According to r2SCAN meta-GGA, K2AgVCl6 (space group P-3m1) has a highest spin moment of any atom of 1.890 μB.

According to GGA-PBEsol, Pt substituting for Ni (next to 8 Al and 6 Ni) in RuNi3Al4 (space group P4/mmm) (1 in 12) has an electronic DOS in a window of about ±0.4 eV centered on the Fermi energy of 0.438 states/eV per atom.

According to HSE06 hybrid DFT, a Ga atom occupying a Ge lattice site (GaGe) in LuCo2Ge2 (space group I4/mmm) (1 in 10) has a substitution energy E_sub of 0.44 eV.

According to r2SCAN meta-GGA, the (0 0 1) surface plane of MnSi2 (space group I4/mmm) (14.6 Å film) has a magnetization M of 0.55 Bohr magnetons per atom.

According to HISS, the neutral Ga vacancy (VGa) (site 3 of 3) in Ga3BN3P (space group P3m1) (32-atom cell) (remark: doubtful: the moment doesn't fit the electron count, so bands are partly filled on this k-mesh) has a calculated widest band gap in the vicinity of the Fermi level of 0.663 eV, a calculated energy separation between the highest filled and lowest empty states of 0.000 eV, a total spin moment ms of the cell of 2 μB and a highest spin moment of any atom of 0.568 μB.

At the GGA-PBEsol level, Ba substituting for Ca in CaNbRh (space group P4/nmm) (1 in 8) shows an electronic DOS in a window of about ±0.4 eV centered on the Fermi energy of 0.753 states/eV per atom.

According to r2SCAN meta-GGA, the (1 1 0) surface plane of RuPdGa2 (space group Fm-3m) (10.7 Å film) (remark: doubtful) has an electronic DOS in a window of about ±0.2 eV centered on the Fermi energy of 0.406 states/eV per atom.

According to GGA-PBEsol, the (10-10) surface plane of PdNi3 (space group R-3m) (5.2 Å film) has an electronic DOS in a window of about ±0.2 eV centered on the Fermi energy of 1.747 states/eV per atom, a spin polarisation near the Fermi level of -76.17 % and a highest spin moment of any atom of 0.858 μB.